Simulation summary

Q: What does r2SCAN+D3(BJ) give for C$_{18}$H$_{10}$Cl$_2$O$_2$Se$_2$ (P-1) (at 4 GPa)?
A: The lattice constant a is 3.555 Å, the length of lattice vector b is 8.425 Å, the unit-cell parameter c is 10.93 Å, the density ρ is 2.480 g cm⁻³, the ⟨d$_{NN}$⟩ is 1.271 Å and the d$_{min}$(Cl–first shell) is 1.729 Å.

Q: What does PBEsol give for Co$_2$AlSn (P4/mmm) (P4/mmm order with 33% unlike pairs)?
A: The lattice constant a is 4.192 Å, the unit-cell parameter c is 2.977 Å, the density ρ is 8.366 g cm⁻³ and the ⟨d$_{NN}$⟩ is 2.545 Å.

Q: What does HSE06 give for Mg$_4$Hg$_3$S$_6$Se (R3m)?
A: The lattice constant a is 4.118 Å, the unit-cell parameter c is 70.25 Å, the density ρ is 4.686 g cm⁻³ and the ⟨d$_{NN}$⟩ is 2.486 Å.

Task: estimate the rVV10 result for RhSbSe$_4$ (C2/m).
Answer: lattice constant a 11.77 Å, length of lattice vector b 3.831 Å, unit-cell parameter c 6.628 Å, density ρ 6.115 g cm⁻³, ⟨d$_{NN}$⟩ 2.575 Å and lattice angle β of the conventional cell 100.9 degrees

Q: What does PBEsol give for YCrPt$_6$ (P4/mmm)?
A: The lattice constant a is 3.960 Å, the unit-cell parameter c is 7.962 Å, the density ρ is 17.44 g cm⁻³ and the ⟨d$_{NN}$⟩ is 2.740 Å.

Q: What does HSE06 give for FeSeO (P2$_1$/c) (at 5 GPa)?
A: The lattice constant a is 5.281 Å, the length of lattice vector b is 5.181 Å, the unit-cell parameter c is 5.296 Å, the density ρ is 7.116 g cm⁻³, the ⟨d$_{NN}$⟩ is 1.900 Å and the d$_{min}$(O–first shell) is 1.841 Å.

Task: estimate the HSE06+D3 result for CaAt$_2$ (P-3m1) (+1% biaxial strain in the (0001) plane).
Answer: lattice constant a 4.635 Å, unit-cell parameter c 7.318 Å, density ρ 5.611 g cm⁻³, ⟨d$_{NN}$⟩ 3.244 Å, d$_{min}$(At–first shell) 3.244 Å and maximum first-shell bond length around astatine 3.244 Å

Q: What does r²SCAN give for Mg$_2$Hg$_2$ZnTe$_5$ (I-4m2) (-1% biaxial strain in the (001) plane)?
A: The lattice constant a is 4.510 Å, the unit-cell parameter c is 32.60 Å, the density ρ is 5.775 g cm⁻³, the ⟨d$_{NN}$⟩ is 2.765 Å, the d$_{min}$(Te–first shell) is 2.688 Å and the maximum first-shell bond length around tellurium is 2.837 Å.

Task: estimate the PBEsol result for GdHgGa (P6$_3$/mmc) (+2% uniaxial strain along [1-100]).
Answer: lattice constant a 4.678 Å, unit-cell parameter c 7.070 Å, density ρ 10.73 g cm⁻³, ⟨d$_{NN}$⟩ 2.848 Å, d$_{min}$(Ga–first shell) 2.673 Å and maximum first-shell bond length around gallium 2.708 Å

Task: estimate the r²SCAN result for In$_4$BiS$_3$ (I4/mmm).
Answer: lattice constant a 5.877 Å, unit-cell parameter c 11.41 Å, density ρ 6.444 g cm⁻³, ⟨d$_{NN}$⟩ 2.804 Å, d$_{min}$(In–first shell) 2.695 Å and maximum first-shell bond length around indium 3.008 Å

Task: estimate the r²SCAN result for In$_2$GaAlO$_6$ (Cm).
Answer: lattice constant a 12.31 Å, length of lattice vector b 3.196 Å, unit-cell parameter c 5.948 Å, density ρ 6.033 g cm⁻³, ⟨d$_{NN}$⟩ 1.913 Å and lattice angle β of the conventional cell 96.65 degrees

Q: What does r²SCAN give for Cu$_3$IrIn$_8$ (Pm-3m) (at 4.5 GPa)?
A: The lattice constant a is 6.210 Å, the density ρ is 9.024 g cm⁻³, the ⟨d$_{NN}$⟩ is 2.686 Å, the d$_{min}$(Cu–first shell) is 2.684 Å, the maximum first-shell bond length around copper is 2.684 Å and the ΔV/V$_0$ is -4.897 %.